Simulation summary

[HSE06] BiLaO6PbSn in R3, #146 (remark: doubtful: it includes the strain energy of another functional's geometry): energy of mixing ΔE_mix (reference states: La2PbSnO6 and Bi2PbSnO6, both in space group R3) = 3.485 meV/atom